We ran rVV10 on Zr₃PtS₃Se₅ (P3m1) (remark: doubtful: the gap is so narrow that the bands may be crossed or inverted) and found that its computed bandgap is 0.12 eV. Experiment gives La2O3 (hexagonal, P-3m1) a band gap of 5.8 eV. We ran DD-r²SCANH on La2O3 (R-3c) and found that its computed bandgap is 5.99 eV.